HSE06 on r²SCAN geometries run on non-crystalline Ga-Zn oxide of metal composition Ga:Zn = 2:1, Zn atom (bonded to 4 O; 2.88 Å from the defect) at an O vacancy (charge +2; the missing O was bonded to 2 Ga and 1 Zn; nearest metals Ga at 2.0 Å, Ga at 2.4 Å, Zn at 2.9 Å, Ga at 3.0 Å and Zn at 3.7 Å) (remark: such values missed their lab check; a learned potential made the glass; includes a lasting rearrangement of the glass) finished: C_Q(⁶⁷Zn) = -17.2 MHz
r2SCAN meta-GGA run on amorphous In-Zn oxide (In:Zn = 5:1), O atom (bonded to 4 In; 3.37 Å from the defect) at an O vacancy (charge +2; the missing O was bonded to 4 In; nearest metals In at 2.1 Å, In at 2.4 Å, In at 2.6 Å, In at 3.1 Å and In at 3.1 Å) (remark: such values missed their lab check; a learned potential made the glass) finished: ¹⁷O quadrupolar coupling constant C_Q = -2.12 MHz, EFG tensor asymmetry = 0.25
HSE06 hybrid DFT run on β-gallium oxide (C2/m), Fe-Mg pair (FeGa–MgGa), charge 0, spin 2, on the Ga site with 6 O at a mean 2.00 Å and the Ga site with 6 O at a mean 2.00 Å, about C1 symmetry, nucleus: Ga with 6 O at 1.92 to 2.11 Å, 3.06 Å from the atom with the most spin (remark: the isotropic part lacks core polarization) finished: ⁶⁹Ga principal hyperfine coupling constant (smallest in magnitude) = 7.88 MHz, ⁶⁹Ga principal hyperfine coupling constant (second largest in magnitude) = 8.15 MHz, ⁶⁹Ga A-tensor eigenvalue of largest magnitude = 10.7 MHz
rev-vdW-DF2//r²SCAN+rVV10 run on α-AlF3(01-12) with one added AlF3 unit, reaction Al(CH3CN)* + 3 F* → AlF3(CH3CN)(g) at the added Al atom (originally bonded to 5 F), 1.92 nm² cell (remark: not checked against measurements; a state may be metastable) finished: energy cost of releasing the etch product from the surface into the gas phase = 2.34 eV
r²SCAN+rVV10 run on amorphous As2Se3, reaction As-As + HF → As-F + H-As of one molecule with one As-As bond, at one 2.52 Å bond picked as typical, with the attacked As bonded to 2 Se and 1 As, and the leaving As to 2 Se and 1 As at angles of 93° and 106° to the bond, with the molecule beside it, before it reacts (remark: a learned potential made the glass) finished: r(As_attacked···As_leaving) = 2.52 Å, d(As–F) between the attacked atom and the F from the molecule = 2.70 Å, distance of the transferred hydrogen atom from the molecule's fluorine atom = 0.98 Å, r(leaving As···transferred H) = 3.25 Å
HSE06 on r²SCAN geometries run on amorphous oxide with a metal composition of In:Ga:Zn = 10:1:1, O atom (bonded to 2 In and 1 Ga; 2.84 Å from the defect) at an O vacancy holding two H (charge +2; as one H on metal and a hydroxyl; the missing O was bonded to 2 Ga and 1 Zn; nearest metals Ga at 1.8 Å, Zn at 1.9 Å, Ga at 2.8 Å, Ga at 3.2 Å and In at 3.5 Å) (remark: such values missed their lab check; a learned potential made the glass) finished: ¹⁷O quadrupolar coupling constant C_Q = 5.12 MHz
RPBE//rev-vdW-DF2 run on deposition of ZrSi2(s) from ZrBr4(g) and 8 SiH3Cl(g), releasing 2 SiBr2(g), 4 SiCl2(g) and 12 H2(g) (remark: this method missed its lab check, putting depositions too far uphill) finished: reaction energy (electronic) = 8.50 eV, Δ_rG at 200 °C, p_i = 1 bar for every gas = 2.66 eV, Δ_rG at 300 °C, p_i = 1 bar for every gas = 1.58 eV, Δ_rG at 400 °C, p_i = 1 bar for every gas = 0.49 eV
HSE06 hybrid DFT run on cubic gallium arsenide, Ga-on-As antisite defect (GaAs), in its lowest form at each charge (remark: the spin is unsure) finished: lowest eigenvalue of the elastic dipole tensor in charge state 0 (positive for lattice expansion) = -1.1 eV, intermediate principal elastic dipole component, charge 0 (sign convention: positive = expansive) = 6.7 eV, largest principal value of the elastic dipole tensor in charge state 0 (positive for lattice expansion) = 6.7 eV
rev-vdW-DF2 run on the reaction CH3CH2I* → C2H5* + I* on Mo(110) precovered with 5.3 I per nm², 1.12 nm² cell (remark: this method missed its lab check on clean surfaces' barriers; the layer rearranges into a higher form than its reference, and a lower one may exist) finished: reverse barrier referenced to the products adsorbed separately = 1.61 eV
r²SCAN ΔSCF on r²SCAN+rVV10 geometries run on hydroxylated α-Al2O3(0001), with 15.3 bridging OH per nm², Zr atom (in C9H24N3Zr; bonded to 3 N, and to 3 O of the surface) of the adsorbed product of the step O-H* + Zr(NEtMe)4 → O-Zr(NEtMe)3* + HNEtMe, coverage 0.73 per nm² (remark: not checked against measurements; the product may have lower forms; less sure for a transition metal in a compound) finished: core-level Zr 3d5/2 binding-energy shift (relative to Zr bonded to 4 N in gaseous Zr(NEtMe)4) = -0.73 eV, initial-state part of the Zr 3d5/2 shift (relative to Zr bonded to 4 N in gaseous Zr(NEtMe)4) = -0.12 eV, final-state (screening) part of the Zr 3d5/2 shift (relative to Zr bonded to 4 N in gaseous Zr(NEtMe)4) = -0.61 eV
r2SCAN meta-GGA run on an extra Ir atom in amorphous GeSe, charge +3, Fermi level at mid-gap, mean over cells' lowest sites (remark: not checked against measurements; a learned potential made the glass) finished: E_sol (ref. bulk Ir) = 0.06 eV, insertion energy relative to an isolated Ir atom = -7.04 eV
ωB97M-V//ωB97X-D3(BJ) run on gas-phase dissociation LaCl2(OEt)⁺ → LaCl(OEt) + Cl⁺ (remark: not checked against measurements) finished: fragmentation energy at 0 K = 9.18 eV
r²SCAN+rVV10 run on (110)-oriented silicon in which every top surface atom carries one H atom, etch step (*Si)(*SiH)2Si• + CH3Cl(g) → (*Si)(*SiH)2SiCl + CH3(g) (the dangling bond taking Cl from CH3Cl), 1.25 nm² cell finished: Si-Cl distance at the transition state (a bond that the reaction forms) = 2.45 Å, scissile Cl–C bond length in the transition structure = 2.02 Å, lower bound on the imaginary frequency of the transition state = 319 1/cm
r²SCAN with semicore states run on amorphous In-Ga oxide (In:Ga = 1:1), O atom (bonded to 2 In and 1 Ga at 1.81 to 2.17 Å) (the higher in coupling of 2 such), defect-free, quenched sample 7 (remark: such values missed their lab check; a learned potential made the glass) finished: ¹⁷O quadrupolar coupling constant C_Q = 5.42 MHz
rev-vdW-DF2 on r²SCAN+rVV10 geometries run on one Cs atom on unsupported 1T-PtSe2 monolayer with one missing Pt atom (remark: the same calculation in r2SCAN+rVV10 missed its lab check; a much deeper state that heals the lattice may be missing) finished: E_bind at the most favourable binding site, free-atom reference, positive when bound = 2.82 eV, energy of the lowest-energy site referenced to the adatom on the pristine sheet = -0.87 eV
r²SCAN on r²SCAN+rVV10 geometries run on Ge(100)-(2×1) slab with one OH at the same end of every dimer in a row and one H at the opposite end, surface O atom (bonded to H, and to Si of the adsorbate; donating an H bond to O; 0.1 Å below the adsorbate-free surface's top heavy atom; one of 2 alike) beside reacted SiH2I2 (split into H3IO2Si (with H2O2 from the slab, with no bond to the surface), H (on Ge) and I (on Ge)), coverage 0.78 per nm² (remark: other products may be lower) finished: ground-state Bader charge of O = -1.52 e, net Bader charge of the core-ionized oxygen atom, core-hole charge included = -0.90 e, spread of the O 1s initial-state shifts across like atoms (highest minus lowest) = 0.30 eV
r²SCAN+rVV10 run on polar orthorhombic (Pca21) Hf0.5Zr0.5O2 with uncompensated vacancies on 3.12% of the O sites, (111) film at 0% biaxial strain, one quasi-random Hf16Zr16O62 cell, uniform polarization reversal with the polar and spacer layers swapping roles finished: mean anion displacement between the two polarization states, relative to the cations = 0.583 Å, average effective charge carried by an anion during switching = -2.02 e
r²SCAN on r²SCAN+rVV10 geometries run on α-cristobalite SiO2(101) with 4.9 single silanols per nm², adsorbed product of the step Fe(CO)5 → Fe(CO)4* + CO, coverage 0.61 per nm² (remark: the product may have lower forms) finished: adsorption-induced vacuum level shift ΔE_vac (relative to the surface without adsorbate) = 0.14 eV
ωB97M-V//ωB97X-D3(BJ) run on the gas-phase abstraction GaF3 + GeH3 → GaF2 + GeH3F finished: transmission coefficient κ (Eckart tunneling, highest TS, 100 °C) = 1, transmission coefficient κ (Eckart tunneling, highest TS, 200 °C) = 1, transmission coefficient κ (Eckart tunneling, highest TS, 300 °C) = 1, transmission coefficient κ (Eckart tunneling, highest TS, 400 °C) = 1
r²SCAN with half a core hole run on amorphous InGaZnO4 quenched at 270 K/ps, O atom (neighbours Ga at 1.85 Å (which has 4 O), Ga at 1.95 Å (5 O), Zn at 2.10 Å (4 O), In at 2.24 Å (5 O); 2.92 Å from the defect) at an O vacancy (charge +2; the missing O was bonded to 2 In and 1 Ga; nearest metals In at 2.6 Å, In at 2.6 Å, Zn at 2.8 Å, In at 2.9 Å and Ga at 3.1 Å), 1 eV broadening, energy scale calibrated to ZnO's measured peak (remark: not checked against measurements; a learned potential made the glass) finished: σ_peak (O K-edge absorption, 1st of 2 peaks) = 1.65 Mb, σ_peak (O K-edge, 2nd of 2 peaks) = 0.59 Mb
HSE06 hybrid DFT run on O-vacancy defect near the interface between HfSiO4 and Si(001), 0.7 Å into the amorphous HfSiO4 from interface 2, the lower (001) face of Si against HfSiO4, at a site bonded to 2 Hf + 1 Si (remark: one site in one model; this method missed its lab check) finished: Fermi-contact term A_iso for Si-29, atom of highest spin density, q = +1 = -193.9 MHz
r2SCAN meta-GGA run on Ti2CN (I4_1/amd), diffusion of interstitial Cd, an ordered alloy (remark: not checked against measurements) finished: migration barrier E_m (∥ [100]) = 1.77 eV, migration energy for three-dimensional diffusion = 2.12 eV, transition-state solution energy of Cd, highest saddle, vs. elemental bulk Cd = 13.84 eV, relative energy of the true interstitial configuration, referenced to the most stable configuration with the atom on a host site = 0.91 eV, interstitial migration energy E_m along a path that never takes a substitutional site = 0.85 eV
r²SCAN+rVV10 run on clean Ir(111), surface Ir atom (bonded to 9 Ir, and to C of the adsorbate; 0.2 Å above the adsorbate-free surface's top heavy atom; one of 3 alike) beside intact adsorbed Co(CO)3(NO), coverage 0.98 per nm² (remark: at best metastable, as a reacted form is lower) finished: shortest Ir–Ir bond = 2.69 Å, longest Ir–Ir bond length = 2.85 Å, d(Ir–C_ads) = 1.91 Å
r²SCAN+rVV10 run on one Ne atom on free-standing graphene with a divacancy whose 4 rim atoms each carry one H finished: vibrational zero-point correction to the saddle-point energy for permeation, measured from the free gas = 0.051 eV